DFT (r2SCAN) gives amorphous indium zinc oxide (In:Zn = 1:1 in atomic ratio) with interstitial oxygen (at a site where it rests at charge 0 as a peroxide ion, with O bonded to In at 2.19 Å, In at 2.23 Å, In at 2.30 Å, and O bonded to Zn at 1.99 Å, In at 2.27 Å) (remark: a learned potential made the glass; not checked against measurements, and a related check on crystals missed; a single hole may be bound too weakly; one site in one model; includes a lasting rearrangement of the glass) an effective correlation energy U_eff of 0.06 eV. rev-vdW-DF2 predicts that W(NtBu)2(NMe2)2 adsorbed on bare Co(0001) (coverage 0.68 per nm², intact) (remark: the same calculation in r2SCAN+rVV10 missed its lab check) has an E$_{ads}$ (negative for stable adsorption) of -2.11 eV. r2SCAN+rVV10 gives ZrCp(NMe2)3 adsorbed on bare Rh(111) (coverage 1.01 per nm², intact) a sum of the net atomic Bader charges over the adsorbate of 0.21 e and a Φ(with adsorbate) − Φ(without adsorbate) of -1.95 eV. RPBE//r2SCAN+rVV10 predicts that the reaction AsH2C(CH3)3(g) → AsHC(CH3)3* + H* (dissociative adsorption) at the two atoms of the upper terrace's last dimer (bare Si and bare Si) on clean Si(001)-2×1 with rebonded SB steps (4.73 nm² cell) (remark: r2SCAN+rVV10 missed its lab check on barriers; a bare dimer is flat rather than buckled in some state; other bonds change too; the steps were kept buckled, though a level form with spins is lower in some methods) has an E$_{a}$ (relative to the adsorbed state) of 0.64 eV. ωB97M-V/SMD//B3LYP-D4 predicts that the first intermediate in the aqueous cleavage of the Si-C bond of SiF3-CH(SiH3)2 (a cluster model of SiC or SiCO) by OH⁻ (3 further explicit waters, etchant at 1 mol/L, associative path; at this point: adduct) has a bond order (Wiberg) of the Si–C linkage to the departing fragment of 0.71, an IAO charge on the central Si atom of 1.91 e, a charge of the departing C atom in the intrinsic atomic orbital basis of -1.30 e and a Wiberg bond index (WBI) for the new Si-O bond of 0.69. RPBE//r2SCAN+rVV10 predicts that the reaction AsH3(g) → AsH2* + H* (dissociative adsorption; AsH2 goes to the Si atom and H to the Ge atom) at the two atoms of one dimer (bare Si and bare Ge) on clean Si(001)-(2×1) surface (2.36 nm² cell) (remark: r2SCAN+rVV10 missed its lab check on barriers) has an E$_{a}$ (relative to the adsorbed state) of 0.70 eV, a TS energy vs. separated reactants of 0.23 eV and an energy barrier of the reverse step of 1.59 eV. DFT (r2SCAN) predicts that an O atom (bonded to 1 In and 3 Zn; 2.92 Å from the defect) at an O vacancy holding one H (charge +1; as H on metal; the missing O was bonded to 2 In and 2 Zn; nearest metals In at 2.1 Å, Zn at 2.2 Å, Zn at 2.6 Å, In at 2.6 Å and Zn at 3.3 Å) in amorphous In-Zn-O with In:Zn = 2:1 (remark: not checked against measurements; a learned potential made the glass; without the cell's charged background, about 0.2 eV higher per unit of positive charge; with the core hole its sign may differ) has an initial-state O 1s core-level shift (CLS) from the mean O binding energy in the defect-free film of 0.01 eV and a defect-induced initial-state shift in the O 1s binding energy of the same atom of -0.16 eV. PBE0-D3(BJ)//ωB97X-D3(BJ) gives the gas-phase dissociative electron attachment e⁻ + IrMeCl2 → IrMeCl + Cl⁻ (remark: not checked against measurements; a ground state's spin is unsure) a thermodynamic threshold (T = 0 K) of 0.19 eV. HISS gives O vacancy with added S near the amorphous HfO$_{2}$/amorphous In$_{2}$O$_{3}$ interface (2.0 Å into the amorphous HfO2 from interface 1) (remark: one site in one model; a lower structure may be missing; includes a wider rearrangement of the stack; not checked against measurements) a dissociation energy for release of a free S atom, defect charge q = +2 in both initial and final states of 2.77 eV and a S binding energy with E$_{F}$ at the conduction band edge of a-In$_{2}$O$_{3}$ (free-atom reference, positive = bound) of 2.77 eV. transition-state theory on optB88-vdW//r2SCAN+rVV10 gives triethylaluminium adsorbed on a full inhibitor layer of aniline (bound by aniline → C6H6N* + ½ H2; 2.0 per nm²), less one molecule per cell, on bare W(110) (1.48 nm² cell, gas at 10 Pa) (remark: not checked against measurements; with estimated vibrations) a base-10 logarithm of the equilibrium fractional coverage of the intact adsorbate at 250 °C, without reactions of 0.0. r2SCAN ΔSCF on r2SCAN+rVV10 geometries predicts that a surface Hf atom (bonded to 5 F and 3 O; 2.1 Å below the adsorbate-free surface's top heavy atom) beside reacted HfI4 (split into HfI3 (on F) and I (on Hf)) on fluorinated m-HfO$_{2}$($\bar{1}$11) at a coverage of 18.3 F atoms nm⁻² (coverage 0.76 per nm²) (remark: its lab check passed, but had no case like this; the surface is metastable, as it has a lower form; other products may be lower; less sure for a transition metal in a compound) has a Hf 4f7/2 core-level shift with respect to the substrate line of 0.43 eV, an initial-state Hf 4f7/2 chemical shift referenced to the substrate signal of 0.07 eV and a ΔBE_final(Hf 4f7/2) vs. substrate peak of 0.36 eV. HSE06-D3(BJ)//r2SCAN+rVV10 predicts that the reaction C4H12NOSi* + H2O → C4H13NOSi + OH* at a full inhibitor layer of bis(dimethylamino)dimethylsilane (bound by SiMe2(NMe2)2 + H* → SiC4H12N* + C2H7N; 2.0 per nm²) on amorphous TiO2 with 4.1 OH per nm² (1.46 nm² cell) (remark: r2SCAN+rVV10 missed its lab check on layers' densities and losses; a higher saddle may lie on the way; one patch of a glass that a learned potential made) has an activation energy E$_{a}$ referenced to the adsorbed state of 1.27 eV and an apparent activation energy relative to the separated reactants of 0.61 eV. r2SCAN+rVV10 gives charge-compensated Yb-doped tetragonal Hf$_{0.5}$Zr$_{0.5}$O$_{2}$ (P42/nmc) with Yb on 6.25% of cation sites and vacancies on 1.56% of O sites (stress-free, one quasi-random Hf15Zr15Yb2O63 cell) (remark: this method missed its lab check) a direction-averaged clamped-strain static permittivity of 46.4, a lowest principal low-frequency permittivity at constant strain, electronic plus ionic of 20.2, an intermediate principal static κ at fixed strain of 54.1 and a largest principal static relative permittivity ε^S of 64.8. rev-vdW-DF2 predicts that CH2NHC adsorbed on Ir(111) has a Bader net charge Q$_{ads}$ of -0.34 e, a work function change upon adsorption at one adsorbate per 1.03 nm² of -0.91 eV and a maximum harmonic vibrational wavenumber of the adsorbate of 3362 cm-1. DFT (r2SCAN) gives Ag on Ga's site in β-Ga2O3 [C2/m] (on the Ga site with 6 O neighbours at a mean 2.00 Å, net spin 1 μB at charge -1 and 0 μB at charge -2) (remark: such values missed their lab check) a relaxation energy in charge state -1, from the equilibrium geometry of charge state -2 of 1.15 eV, a Huang–Rhys S of the final charge state -1 after a vertical transition at the geometry of charge state -2 of 41, an effective phonon frequency ħΩ for charge state -1 in the -1/-2 configuration coordinate diagram of 23 meV, a relaxation energy in charge state -2, from the equilibrium geometry of charge state -1 of 1.09 eV, a Huang–Rhys S of the final charge state -2 after a vertical transition at the geometry of charge state -1 of 41 and an effective phonon frequency ħΩ for charge state -2 in the -1/-2 configuration coordinate diagram of 21 meV. HSE06 on r2SCAN geometries gives an O atom (bonded to 3 In and 1 Ga at 1.85 to 2.32 Å) in amorphous In-Ga oxide (In:Ga = 3:1) (defect-free, quenched sample 4) (remark: such values missed their lab check; a learned potential made the glass) a ¹⁷O quadrupolar coupling constant C_Q of -2.61 MHz. HSE06 on r2SCAN geometries predicts that a Zn atom (neighbours O at 1.89, 1.99 and 2.01 Å; nearest metal Ga at 2.91 Å; 1.77 Å from the defect) at an O vacancy (charge +1; the missing O was bonded to 2 Ga and 1 Zn; nearest metals Zn at 1.8 Å, Ga at 1.9 Å, Ga at 2.3 Å, Ga at 2.9 Å and Ga at 3.6 Å) in amorphous oxide with a metal composition of In:Ga:Zn = 1:2:1 (remark: a learned potential made the glass; this form is never the stable one in HSE06) has a s-orbital spin population in the atom's PAW sphere of 0.029 electrons, a p-electron spin moment of the atom within its PAW sphere of 0.040 electrons and a d component of the site-projected spin magnetisation (PAW sphere) of 0.012 electrons. DFT-LDA gives La-doped wurtzite AlN with La on 8.33% of cation sites ((0001) film at -1% biaxial strain, one quasi-random Al44La4N48 cell) (remark: not checked against measurements) an a of 3.130 Å and a lattice constant c of 5.073 Å. RPBE//rev-vdW-DF2 predicts that *CH$_{2}$CO → *CH$_{2}$C + *O over Mo(321) (remark: not checked against measurements) has a ΔE$_{rxn}$ (species adsorbed separately) of -1.51 eV. rev-vdW-DF2//r2SCAN+rVV10 predicts that the etch step (*C)3Si(OH) + HCl(g) → (*C)2SiCl(OH) + *CH (HCl breaking the Si-C back bond) on OH-functionalized (0001) surface of 4H-SiC (one Si–OH bond per top Si atom) (0.98 nm² cell) (remark: r2SCAN+rVV10 missed its lab check on barriers; on the hexagonally stacked one of this polytype's two terraces) has a forward barrier from the adsorbed state of 3.69 eV, an E$_{TS}$ (relative to separated reactants) of 3.39 eV and an E$_{a}$ (reverse) of 0.62 eV. DFT (r2SCAN) predicts that the [1$\bar{1}$0] asymmetric tilt boundary Σ9 (111)/($\bar{1}$$\bar{1}$5) in fcc-Ag (remark: may depend on the cell's size) has a radius of the largest sphere that contains no nucleus of 2.18 Å. DFT (r2SCAN) predicts that an H atom (of a hydroxyl; nearest O at 0.976 and 1.85 Å; its O has In at 2.31 Å (which has 4 O), In at 2.40 Å (6 O), In at 2.46 Å (7 O), In at 2.57 Å (6 O)) at interstitial H (charge -1; as a hydroxyl; nearest metals Zn at 2.3 Å, In at 2.5 Å, In at 2.6 Å, In at 2.7 Å and In at 2.9 Å) in a-InGaZnO$_{4}$ (cooling rate 270 K/ps) (remark: such values missed their lab check, which had only other elements; a learned potential made the glass; metals trap two of the electrons, and in HSE06 such forms are almost never as stable as charge +1) has a ²H quadrupole coupling constant C_Q of 0.263 MHz and a quadrupole asymmetry parameter η of 0.02. r2SCAN + Landauer transport predicts that the (33$\bar{6}$1) TB in TaN (WC structure) (remark: this method missed its lab check on pure metals' clean boundaries; sensitive to the cell, as the crystal has few channels) has an areal resistance of 170 fΩ m², an average reflection probability R of 85.4 % and a Landauer conductance divided by cross-sectional area of 0.005033 ×10¹⁵ S/m². B3LYP-D4/C-PCM predicts that the first intermediate in the aqueous cleavage of the Si-O bond of Si(OH)3-OZr(OH)3 (a cluster model of a silicate of Zr) by OH⁻ (3 further explicit waters, etchant at 1 mol/L, associative path; at this point: adduct) has a Si-O bond distance (bond to the leaving group) of 1.714 Å.